DFT results

| formula | space group | method | result |
|---|---|---|---|
| K2NNaO3 | I4cm, #108 | r²SCAN | magnitude of the Na quadrupole coupling constant 13.0 MHz; highest Na NQR frequency 6.49 MHz; EFG V_zz (N) -11.3 ×10²¹ V/m²; η_Q(N) 0.22; magnitude of the N quadrupole coupling constant 5.59 MHz; highest N NQR frequency 4.50 MHz |
| Ag2Ba2CoO2Se2 | I4/mmm, #139 | r²SCAN | magnitude of the O quadrupole coupling constant 4.69 MHz; highest O NQR frequency 1.37 MHz; EFG V_zz (Se) 13.8 ×10²¹ V/m²; η_Q(Se) 0.01 |
| Ag4Ga2Zn | Immm, #71 | r²SCAN | magnitude of the Ga quadrupole coupling constant 14.2 MHz; highest Ga NQR frequency 7.30 MHz |
| ClCrSm8Te13 | Cmc2_1, #36 | r²SCAN+rVV10 | magnitude of the Cl quadrupole coupling constant 6.39 MHz; highest Cl NQR frequency 3.51 MHz |
| BaGeO8V2 | C2/m, #12 | r²SCAN | magnitude of the Ge quadrupole coupling constant 2.79 MHz; highest Ge NQR frequency 0.464 MHz; EFG V_zz (V) 0.96 ×10²¹ V/m²; η_Q(V) 0.40; magnitude of the V quadrupole coupling constant 1.21 MHz; highest V NQR frequency 0.256 MHz |
| Br5Cs2Ga | I4mm, #107 | r²SCAN+rVV10 | magnitude of the Ga quadrupole coupling constant 7.57 MHz; highest Ga NQR frequency 3.78 MHz |
| CaCl9Cs3Ge2 | P-3m1, #164 | r²SCAN+rVV10 | magnitude of the Ge quadrupole coupling constant 0.525 MHz; highest Ge NQR frequency 0.087 MHz |
| BaBiBr6Rb | P-31c, #163 | r²SCAN+rVV10 | magnitude of the Ba quadrupole coupling constant 28.4 MHz; highest Ba NQR frequency 14.2 MHz; EFG V_zz (Bi) 0.38 ×10²¹ V/m²; η_Q(Bi) 0.00; magnitude of the Bi quadrupole coupling constant 3.87 MHz; highest Bi NQR frequency 0.646 MHz |
| AlCMnMo | P-3m1, #164 | r²SCAN | magnitude of the Mn quadrupole coupling constant 0.507 MHz; highest Mn NQR frequency 0.152 MHz; EFG V_zz (Al) -3.42 ×10²¹ V/m²; η_Q(Al) 0.00; magnitude of the Al quadrupole coupling constant 12.1 MHz; highest Al NQR frequency 3.63 MHz |
| As4Cu3NiSr2 | P-4m2, #115 | r²SCAN | magnitude of the Ni quadrupole coupling constant 3.15 MHz; highest Ni NQR frequency 1.58 MHz |
| CoLa2Mg | P4/mmm, #123 | r²SCAN | magnitude of the Mg quadrupole coupling constant 1.81 MHz; highest Mg NQR frequency 0.542 MHz; EFG V_zz (Co) -0.46 ×10²¹ V/m²; η_Q(Co) 0.00; magnitude of the Co quadrupole coupling constant 4.63 MHz; highest Co NQR frequency 0.992 MHz |
| HfPtCu | Cmcm | r²SCAN | magnitude of the Cu quadrupole coupling constant 34.1 MHz; highest Cu NQR frequency 17.1 MHz |
| BaCoFO4P | P2_12_12_1, #19 | r²SCAN+U | magnitude of the Co quadrupole coupling constant 87.0 MHz; highest Co NQR frequency 17.8 MHz; EFG V_zz (P) -0.68 ×10²¹ V/m²; η_Q(P) 0.51; EFG V_zz (F) 4.19 ×10²¹ V/m²; η_Q(F) 0.55 |
| As2NpSr | R-3m, #166 | r²SCAN+rVV10 | magnitude of the As quadrupole coupling constant 14.6 MHz; highest As NQR frequency 7.30 MHz |
| Bi2N2Se3 | P-1, #2 | r²SCAN+rVV10 | magnitude of the N quadrupole coupling constant 5.49 MHz; highest N NQR frequency 4.21 MHz |
| C4H13Cl2N5O2 | C2/c | r²SCAN+rVV10 | magnitude of the Cl quadrupole coupling constant 2.52 MHz; highest Cl NQR frequency 1.34 MHz |